Computed values

Cd4ZnO5 (I4) / r2SCAN + spin-orbit coupling / hole-band spin splitting: 0.00 meV / spin splitting of the conduction band: 0.00 meV
Zr2PdSb (P21/m) / DFT-r2SCAN / V/N: 21.2 Å³ per atom
dibarium ferrite (P4/mmm, No. 123) / r2SCAN+U / net spin moment: 0.00 μB/atom
Ba<sub>4</sub>SrIn<sub>2</sub> (R-3m, No. 166) / DFT-r2SCAN / slope of ln(magnetic moment) vs. ln(volume): 0.25 / bulk modulus under hydrostatic loading: 16.9 GPa
YScO3 (P63/mmc) / r2SCAN shifted to the HSE06 gap / direct absorption edge (α = 1 μm⁻¹): 5.85 eV / computed excess of the optical onset over the energy gap: 0.94 eV / direct absorption edge (α = 10 μm⁻¹): 6.87 eV / direct contribution to the absorption coefficient at 589 nm: 0.00 per μm / limiting efficiency of a 0.5-micrometre-thick solar cell based on the direct absorption spectrum: 0.0 %
CuGaAl4 (C2/m) / DFT-r2SCAN / imaginary part of the dielectric constant due to interband transitions at 0.5 eV: 152 / imaginary part of the dielectric constant due to interband transitions at 0.75 eV: 82 / imaginary part of the dielectric constant due to interband transitions at 1 eV: 73 / imaginary part of the dielectric constant due to interband transitions at 1.25 eV: 47 / imaginary part of the dielectric constant due to interband transitions at 1.5 eV: 35 / imaginary part of the dielectric constant due to interband transitions at 2 eV: 29
LuTiSi (P4/nmm, No. 129) / DFT-r2SCAN / Bader volume averaged over Lu sites: 16.3 Å^3 / Bader volume averaged over Ti sites: 13.4 Å^3 / Bader volume averaged over Si sites: 28.7 Å^3
IrPtGe<sub>4</sub> (I4<sub>1</sub>/amd, No. 141) / DFT-r2SCAN / imaginary part of the dielectric constant due to interband transitions at 0.5 eV: 46 / imaginary part of the dielectric constant due to interband transitions at 0.75 eV: 37 / imaginary part of the dielectric constant due to interband transitions at 1 eV: 35 / imaginary part of the dielectric constant due to interband transitions at 1.25 eV: 35 / imaginary part of the dielectric constant due to interband transitions at 1.5 eV: 30 / imaginary part of the dielectric constant due to interband transitions at 2 eV: 15
AuV2O6 (P-1) / r2SCAN+U / conduction-band effective mass at 2° to the b direction: 1.3 m0 / electron effective mass m<sub>e</sub>* at 7° to [10−1]: 5.1 m0 / electron effective mass m<sub>e</sub>* at 31° to [101]: 20 m0
ordered Sr<sub>1.5</sub>Ca<sub>0.5</sub>Au<sub>3</sub>Sn<sub>2</sub> (R-3m, No. 166) / DFT-r2SCAN / imaginary part of the dielectric constant due to interband transitions at 0.5 eV: 58 / imaginary part of the dielectric constant due to interband transitions at 0.75 eV: 48 / imaginary part of the dielectric constant due to interband transitions at 1 eV: 36 / imaginary part of the dielectric constant due to interband transitions at 1.25 eV: 30 / imaginary part of the dielectric constant due to interband transitions at 1.5 eV: 24 / imaginary part of the dielectric constant due to interband transitions at 2 eV: 19
C<sub>14</sub>H<sub>6</sub>BiClN<sub>2</sub>O<sub>4</sub> (P-1, No. 2) / r2SCAN+rVV10 / hydrostatic pressure coefficient of the energy gap: -49.2 meV/GPa / computed derivative of the band gap with respect to ln V: 0.73 eV / computed V(∂E<sub>g</sub>^dir/∂V): 0.73 eV / bulk modulus under hydrostatic loading: 14.9 GPa
Pd5Au6Zn (Cmmm) / DFT-r2SCAN / average interband ε₂ between 800 and 2500 nm: 26